Simulation summary

revPBE predicts that ordered Al$_{0.75}$In$_{0.25}$P (space group P$\bar{4}$3m) (+1% isotropic strain within the (001) plane) has a computed minimum vertical band gap of 1.706 eV. DFT-PBE gives Co8 Nb2 Ti1 W1 (space group P3m1) (remark: doubtful: it includes the strain energy of another functional's geometry) a ΔE$_{f}$ of -0.1 eV/atom. rev-vdW-DF2 gives Pd1 Re1 Te4 (space group P$\bar{3}$m1) an average DOS within approximately ±0.2 eV of the Fermi level of 0.925 states/eV per atom. WC predicts that B2 CoGa (space group Pm-3m) (-3.6% uniaxial strain along [110]) has an average DOS within approximately ±0.2 eV of the Fermi level of 0.550 states/eV per atom and an average electron speed at the Fermi level of 3.256 10⁵ m/s. GFN1-xTB (tight binding) predicts that C5Si7 (space group P3m1) (remark: doubtful: it relaxed to a cell whose proportions differ from the given one's by over 8%) has a volume of 13 Å3/atom. DFT-PBEsol predicts that Sc2AlP3 (space group P-6m2) (at 2.5 GPa) has a volume of 17 Å3/atom. DFT-PBE predicts that MoCr2Si6 (space group C222) has a first-shell Mo bond distance (max.) of 2.596 angstrom. PBEsol+U predicts that ordered Mg$_{0.5}$Zn$_{0.5}$O (space group R$\bar{3}$m) (-4.5% isotropic strain within the (0001) plane) has a strain energy of 48.02 meV per atom and an avg. in-plane stress (+ = tension) of -19.16 GPa. DFT-r2SCAN gives C3 Ge4 Pb3 Si4 (space group R3m) an average DOS within approximately ±0.4 eV of the Fermi level of 0.257 states/eV per atom. PET-OMat-S (machine-learned potential) predicts that Fe2 Mn1 Ni1 (space group P4mm) has a ΔE$_{f}$ of 0.0 eV/atom. DFT (LDA) predicts that CuPt-ordered In$_{0.5}$Ga$_{0.5}$Sb (space group R3m) has an average DOS within approximately ±0.2 eV of the Fermi level of 0.022 states/eV per atom. DFT-PBEsol gives TiCrN2 (space group P2/m) a volume of 9 Å3/atom. HSE06@PBE gives Cd2Mg2P2BrCl (space group C2) a computed band gap of 2.4 eV. DFT-PBE predicts that rutile-type ZrO$_{2}$ (+3.6% isotropic strain within the (001) plane) has a lowest zone-center optical phonon frequency (negative if imaginary) of 112.1 cm-1. DFT-PBE gives Al1 Ga5 Sb6 (space group P3m1) a volume of 30 Å3/atom. GFN1-xTB (tight binding) predicts that As2 Ga6 P3 Sb1 (space group P3m1) has a G$_{H}$ of 28.91 GPa, an E$_{VRH}$ of 75.20 GPa, an elastic stiffness constant C$_{11}$ of 102.4 GPa, an elastic stiffness constant C$_{12}$ of 50.33 GPa, an elastic stiffness constant C$_{13}$ of 31.84 GPa and an elastic stiffness constant C$_{33}$ of 133.2 GPa. DFT-PBE gives Au1 In2 Sn2 (space group Aea2) a computed band gap of 0.0 eV. MACE-MPA-0 (machine-learned potential) predicts that Ba3 Ca1 O1 Sb2 (space group P4/mmm) has a lowest zone-center optical phonon frequency (negative if imaginary) of -105.2 cm-1. PBE+D3(BJ) gives Cl2 Sb2 Sc1 Ta1 (space group P2/m) (P = 4 GPa) a volume of 21 Å3/atom. DFT-PBEsol gives L12 Fe3Ga (space group Pm-3m) (-0.75% biaxial strain in the (001) plane) a net magnetization of 1.7 μ_B/atom. r2SCAN+rVV10 gives Al2 B1 N4 Sc1 (space group Cm) (cell parameters taken from GaAl$_{2}$BN$_{4}$) (remark: doubtful) a conduction-band effective mass of 1.25 m0. HSEsol gives 6H-SiC (initial space group P63mc, form 2) a computed band gap of 2.9 eV. Experimentally, it has a band gap of 3.0 eV (6H, 298 K). DFT-PBE gives Mg2 O3 Zn1 (space group P$\bar{3}$m1) (uniaxially strained by +2% along [0001]) a m$_{h}$* (harmonic average over directions) of 1.076 m0, a strain energy of 3.300 meV per atom and a uniaxial stress σ (positive in tension) of 5.673 GPa. DFT-PBEsol predicts that ordered Si$_{0.5}$Ge$_{0.25}$Sn$_{0.25}$ (space group R3m) (-1.2% isotropic strain within the (0001) plane) has a volume of 24 Å3/atom. GFN1-xTB (tight binding) predicts that GaAlAs2 (space group Cm) (-0.8% biaxial strain in the (100) plane) has a strain energy of 1.236 meV per atom and an avg. in-plane stress (+ = tension) of -1.102 GPa. DFT (LDA) predicts that Al1 As6 B5 (space group P$\bar{6}$2m) has a m$_{h}$* (harmonic average over directions) of 0.559 m0. DFT-PBE predicts that ordered Ga$_{0.8}$Al$_{0.2}$As (space group R3m) has a volume of 24 Å3/atom. DFT-PBE gives PdAu6CoIn2 (space group P3m1) (remark: not the ground state) a spin polarization near the Fermi level of -49.45 % and a largest local spin magnetic moment μ$_{spin}$ of 1.841 μB. DFT-PBEsol gives Ge1 Ta1 (space group P6$_{3}$/mmc) an average DOS within approximately ±0.2 eV of the Fermi level of 0.838 states/eV per atom and an average electron speed at the Fermi level of 3.909 10⁵ m/s. DFT-PBEsol gives H1 O2 Y1 (space group Pnma) a volume of 12 Å3/atom. r2SCAN+D3(BJ) predicts that Al3 As2 Sb1 (space group P3m1) (-0.5% isotropic strain within the (0001) plane) (remark: doubtful) has a conduction-band effective mass of 0.22 m0. PET-OMAD-S (machine-learned potential) gives ordered Sc$_{0.875}$In$_{0.125}$N (space group P2/m) (uniaxially strained by -2.4% along [001]) a strain energy of 7.607 meV per atom and a uniaxial stress σ (positive in tension) of -8.862 GPa.